α-cristobalite SiO2(101) hydroxylated with 4.9 single silanols per nm², with F in place of 0.6 OH per nm², reaction OH(surface) + HF(g) → F(surface) + H2O(g), 1.63 nm² cell by r2SCAN+rVV10 (remark: not checked against measurements) -> mean reaction energy (from zero up to this coverage) -0.35 eV
antipolar orthorhombic (Pbca) ZrO2 with Ce on 6.25% of the cation sites, with the dopants filling adjacent cation planes in turn, normal to the polar phase's b axis, stress-free, Zr30Ce2O64 cell by r2SCAN -> shortest edge of the pseudocubic cell 5.074 Å, middle edge of the pseudocubic cell 5.122 Å, longest edge of the pseudocubic cell 5.288 Å
the reaction TiCl* → Ti* + Cl* on Si-terminated TiSi(210) (axes b < c < a) by harmonic transition-state theory on RPBE//rev-vdW-DF2 (remark: the saddle has no imaginary mode on a rigid slab) -> log10 of the forward rate constant in s⁻¹ (200 °C) 2.1, log10 of the forward rate constant in s⁻¹ (300 °C) 4.2, log10 of the forward rate constant in s⁻¹ (400 °C) 5.6
alpha-Al2O3 (space group R-3c), F on O's site next to interstitial H, charge -2, C1 symmetry, local vibrational mode: the highest of 3, an asymmetric Al-H-Al stretch by RPBE at r2SCAN's lattice (remark: rough, as the stretch pulls hard on its neighbours) -> harmonic wavenumber (80-site cell, one k-point) 2404 cm-1
NH3* → NH2* + H* on Ru(10-11) by harmonic transition-state theory on rev-vdW-DF2 (remark: this method missed its lab check on barriers) -> log10 of the forward rate constant in s⁻¹ (200 °C) 4.3, log10 of the forward rate constant in s⁻¹ (300 °C) 5.6, log10 of the forward rate constant in s⁻¹ (400 °C) 6.5, log10 of the backward rate constant in s⁻¹ (300 °C, per site at unit coverages) 1.7, log10 of the reaction probability per collision from the gas (300 °C) -0.1
rhombohedral lithium tantalate (LiTaO3) (space group R3c), LiNbO3-type structure, in compression along [0001], other stresses relaxed by r2SCAN -> true compressive stress (at 0.8% compressive strain) 1.90 GPa, true compressive stress (at 2% compressive strain) 4.75 GPa, true compressive stress (at 4% compressive strain) 9.56 GPa, true compressive stress (at 6% compressive strain) 14.2 GPa, true compressive stress (at 8% compressive strain) 18.9 GPa, true compressive stress (at 10% compressive strain) 23.6 GPa
Al3 cluster on Ir(111), lowest form found, unreacted with the surface by r2SCAN+rVV10 (remark: this method missed its lab check) -> binding energy per atom against isolated adatoms (positive if bound) 0.17 eV, energy to detach one atom as an isolated adatom 0.45 eV, energy per atom relative to the bulk metal -1.19 eV, binding energy per atom against free atoms (positive if bound) 4.93 eV
am-InGaZnO4, In atom (neighbours O at 2.04, 2.11 and 2.12 Å; H at 1.71 Å; nearest metal In at 3.23 Å; 1.71 Å from the defect) at an O vacancy holding one H (charge -1; as H on metal; the missing O was bonded to 3 In and 1 Zn; nearest metals Zn at 1.6 Å, In at 1.9 Å, In at 2.4 Å, In at 2.4 Å and Ga at 3.5 Å) by HSE06 on r2SCAN geometries (remark: such values missed their lab check, which had only other elements; a learned potential made the glass; metals trap two of the electrons, and in HSE06 such forms are almost never as stable as charge +1) -> quadrupole coupling C_Q of ¹¹⁵In -422 MHz, field-gradient asymmetry η 0.62
NH2- and NH-covered beta-phase Si3N4(0001) (6.0 and 6.0 per nm², respectively), O atom (in C6H15O3Si; bonded to C and Si; accepting an H bond from N; one of 3 alike) of the adsorbed product of the step N-H* + Si(OEt)4 → N-Si(OEt)3* + EtOH, coverage 0.67 per nm² by HSE06 ΔSCF on r2SCAN+rVV10 geometries (remark: its lab check passed, but had no case like this; the product may have lower forms) -> core-level O 1s binding energy (from the vacuum level of the adsorbate-free surface, calibrated to one measured line) 536.31 eV
unsupported 8-cation-layer (011) slab cleaved from ferroelectric o-ZrO2 (Pca21), polar axis c, with 1 × (O replaced by N on the positive face and H⁺ added on the negative face) per 38 Å² cell by r2SCAN+rVV10 (remark: not checked against measurements) -> change from the bulk in the spacing between cation layers 7 and 8 (counted from the polarization's positive face) -9.8 %
Ag substitutional at the W site of freestanding single-layer 2H-WSe2 by rev-vdW-DF2 (remark: a lower bound, as the guest's own compounds aren't counted; not checked against measurements) -> formation energy when neutral (W-rich, with Ag from fcc Ag) 5.26 eV, formation energy when neutral (Se-rich, with Ag from fcc Ag) 3.78 eV
scandium-doped wurtzite GaN (33.3% of cation sites), (0001) film at +3% biaxial strain, one quasi-random Ga32Sc16N48 cell, single domain by LDA (remark: the same calculation in r2SCAN+rVV10 missed its lab check) -> piezoelectric constant d33,f of a clamped film (along its normal) 18.02 pm/V
interstitial O2 molecule in amorphous In-Ga-Zn oxide (In:Ga:Zn = 10:1:1), at a site beside a void where it rests at charge 0 as a triplet O2 molecule, with O bonded to Zn at 2.49 Å, and O bonded to no metal by HSE06 (remark: a learned potential made the glass; not checked against measurements, and a related check on crystals missed; one site in one model; includes a lasting rearrangement of the glass) -> effective correlation energy U -0.69 eV
N at the Rh(111)/N-terminated TiN(111) coincidence interface, substituting on the most open Rh site, one solute atom per 1.00 nm², matched at 16:13 surface cells, rotated by 13.9°, TiN strained by -0.4% and -0.4% by r2SCAN (remark: not checked against measurements; an idealized interface, with no sites tried inside the TiN; the solute relaxes over 1 Å off that site) -> segregation energy from an interstitial site in bulk Rh (negative if bound) 1.12 eV
8-formula-unit CaTiO3 perovskite supercell with 2 Sn substituted for Ti, one quasi-random cell, stress-free, space group P21 by PBEsol (remark: not checked against measurements) -> lowest zone-center optical phonon (40-atom cell, no LO-TO splitting) 29 cm-1, highest zone-center optical phonon (40-atom cell, no LO-TO splitting) 774 cm-1
S⁻ + Rh channel in DEA to gaseous RhS by CCSD(T)//ωB97X-D3(BJ) (remark: not checked against measurements; some of this molecule's thresholds have a large triples correction; a ground state's spin is unsure; an atom's spin-orbit lowering may be too small) -> thermochemical threshold energy at 0 K 1.53 eV
diffusion of the Al self-interstitial along the coincidence interface of CoAl(110) with Si-terminated 3C-SiC(111), matched at 8:11 surface cells, rotated by 12.4°, SiC strained by 3.1% and -3.3% by PBEsol (remark: the same calculation in r2SCAN missed its lab check; an idealized interface; metastable, as the host can rebuild around the defect; not relaxed in its magnetic state; may depend on the cell's width; the interface was relaxed in a higher electronic state) -> migration barrier (along [001]) 1.62 eV
gas-phase reaction Al(NMe2)2(OH) → Al(NMe2)(OH) + NMe2 by r2SCAN-D4//PBE0-D3(BJ) (remark: not checked against measurements) -> bond dissociation enthalpy at 298 K 345.2 kJ/mol
cubic platinum (Pt) (space group Fm-3m), in shear on (111) along [11-2], other stresses relaxed by r2SCAN (remark: a lower, probably false magnetic state was set aside; so low a stress is rough, and there may be a later peak; run without spin, though a magnetic state lies lower at the highest stress; sensitive to the electronic smearing) -> true shear stress (at 7% shear strain) 0.92 GPa, true shear stress (at 10.5% shear strain) 0.44 GPa
amorphous In-Ga-Zn-O (In:Ga:Zn = 1:3:2), O atom (bonded to 1 In, 2 Ga and 1 Zn; 2.40 Å from the defect) at an O vacancy holding two H (charge +2; as one H on metal and a hydroxyl; the missing O was bonded to 2 In and 1 Ga; nearest metals Ga at 1.9 Å, In at 2.1 Å, In at 2.2 Å, Ga at 3.2 Å and Ga at 3.2 Å) by LAK on r2SCAN geometries (remark: such values missed their lab check; a learned potential made the glass) -> quadrupole coupling C_Q of ¹⁷O -3.27 MHz
hexagonal vanadium nitride (VN) (space group P-6m2), vacancy-mediated migration of ruthenium, on N's site, paired with a vacancy of N, rich limits set by the pure elements or spontaneous vacancies, ignoring other compounds by PBEsol on r2SCAN geometries (remark: the same calculation in r2SCAN missed its lab check; an upper bound; a lower path may be missing; diffusion in real samples may be far faster) -> activation energy of diffusion with equilibrium vacancies (V-rich) 3.27 eV, activation energy of diffusion with equilibrium vacancies (N-rich) 6.02 eV
surface decomposition of Al(CH3)2BrCl* to Al(CH3)2Br* + Cl* on the Al termination of Al3Ti(110) by RPBE//rev-vdW-DF2 (remark: this method puts whole depositions too far uphill; an adsorbate has partly split) -> reaction energy (each species adsorbed separately) 0.26 eV
Si2N2O (space group Cmc21), O on N's site next to a vacancy of Si, charge 0, spin 1/2, about C1 symmetry, nucleus: O with 2 Si at 1.63 Å, part of the defect, 3.92 Å from the atom with the most spin by r2SCAN on HSE06 geometries -> quadrupole coupling eQVzz/h of ¹⁷O -4.70 MHz, net spin on the atom (in its Voronoi cell) 0.000 electrons
breakup of free Rh(CO)(NO)⁺ into the NO⁺ fragment ion and its neutral partner Rh(CO) by ωB97M-V//ωB97X-D3(BJ) (remark: not checked against measurements; unsure, as CCSD(T) disagrees; the double hybrid and the other functionals disagree) -> dissociation energy at 0 K 3.01 eV
MgO(s) (space group Fm-3m), etch reaction MgO(s) + 2 HCl(g) + TMEDA(g) → MgCl2(TMEDA)(g) + H2O(g) (TMEDA = tetramethylethylenediamine) by HSE06-D3(BJ)//r2SCAN+rVV10 (remark: only r2SCAN+rVV10 has a lab check's verdict) -> overall reaction energy per atom removed -0.73 eV
gaseous InH2(NH3), name: amminedihydridoindium by ωB97X-D3(BJ) -> Hirshfeld charge on the In atom 0.12 e, Hirshfeld charge on each lone H on the central In -0.17 e, Hirshfeld charge on the ammine ligand 0.23 e, Hirshfeld spin population on the In atom 0.79, Hirshfeld spin population on each lone H on the central In 0.09, Hirshfeld spin population on the ammine ligand 0.04
calcium and titanium co-doped zinc blende GaN, 16.7 at.% Ca and 16.7 at.% Ti on the cation sublattice, stress-free, one quasi-random Ga32Ca8Ti8N48 cell by r2SCAN+rVV10 (remark: not checked against measurements) -> lattice constant a 4.626 Å
polar orthorhombic (Pca21) Hf0.5Zr0.5O2 with Ti on 6.25% of the cation sites, (111) film at +1% biaxial strain, one quasi-random Hf15Zr15Ti2O64 cell, uniform polarization reversal through the tetragonal structure by PBEsol (remark: not checked against measurements) -> switching barrier 53.9 meV per formula unit, energy of the reversed state relative to the start, with the dopants left in place 3.2 meV per formula unit, spontaneous polarization (half the charge switched along c) 51.0 μC/cm²
OCHNCH(O)CO* → OCHNCHCO* + O* on Cu(111) by r2SCAN+rVV10//rev-vdW-DF2 (remark: the same calculation in rev-vdW-DF2 missed its lab check) -> activation barrier from the adsorbed reactant 0.78 eV
a-HfO2 slab with 6.7 surface OH per nm², reaction O-H* + Ru(EtCp)2 → O-Ru(EtCp)* + EtCpH (Ru(EtCp)2 = bis(ethylcyclopentadienyl)ruthenium) at a full inhibitor layer of acetylacetone (enol) (bound by Hacac + OH* → C5H7O2* + H2O; 3.3 per nm²), 1.19 nm² cell by HSE06-D3(BJ)//r2SCAN+rVV10 (remark: not checked against measurements; a higher saddle may lie on the way; a surface atom is drawn up, over an unknown barrier; an unconfirmed saddle; crowded by its periodic images; one patch of a glass that a learned potential made) -> activation barrier (from the adsorbed state) 4.72 eV
gas-phase dissociation Ti(NMe2)2(OH)2⁺ → Ti(NMe2)2(OH) + OH⁺ by ωB97M-V//ωB97X-D3(BJ) (remark: not checked against measurements) -> dissociation energy at 0 K 10.63 eV
hexagonal zinc oxide (ZnO) (space group P6_3mc), (10-10) IDB*, under 3% compressive strain along the plane's normal, counting the work against that constant stress by HSE06 on r2SCAN geometries (remark: not checked against measurements) -> fault energy 187 mJ/m²